First-principles data

Q: What does MACE-MPA-0 (machine-learned potential) give for WMoSi4 (space group No. 12)?
A: The volume is 13.5 Å³/atom.

Q: What does PBEsol give for Ni-site Al in CoPt2Ni (space group No. 47) (12.5% Al-doped)?
A: The density of states within about 0.4 eV of the Fermi level is 1.205 states/eV per atom, the spin polarisation near the Fermi level is -43.27 %, the net spin moment of the cell is 24.77 μB and the largest spin moment on one atom is 1.929 μB.